Calculated properties

formula	symmetry	system	functional	result	measured
WC-type molybdenum phosphide	-	-	r2SCAN meta-GGA	cell parameter a 3.236 Å; unit-cell edge length c 3.179 Å; density 7.309 g/cc; mean nearest-neighbour distance 2.453 Å; minimum first-shell coordination distance d_min of Mo 2.453 Å; longest Mo–X distance (X = first-shell neighbor) 2.453 Å	a = 3.23, c = 3.207 Å (WC type, hexagonal), density 7.34 g/cm³ (hexagonal, 298 K)
Al4NP3	Amm2, #38	-	DFT (PBEsol)	cell parameter a 3.660 Å; cell parameter along the b axis 7.384 Å; unit-cell edge length c 10.35 Å; density 2.550 g/cc; mean nearest-neighbour distance 2.143 Å; minimum first-shell coordination distance d_min of N 1.970 Å	-
Na3Li3TePo2	Imm2, #44	ε_[001] = +1.5%, uniaxial	r2SCAN meta-GGA	cell parameter a 4.982 Å; cell parameter along the b axis 14.93 Å; unit-cell edge length c 7.177 Å; density 3.951 g/cc; mean nearest-neighbour distance 3.041 Å; minimum first-shell coordination distance d_min of Na 3.033 Å	-
YGaAl3N5	Imm2, #44	-	r2SCAN meta-GGA	cell parameter a 3.229 Å; cell parameter along the b axis 3.229 Å; unit-cell edge length c 22.91 Å; density 4.304 g/cc; mean nearest-neighbour distance 1.950 Å; minimum first-shell coordination distance d_min of Y 2.205 Å	-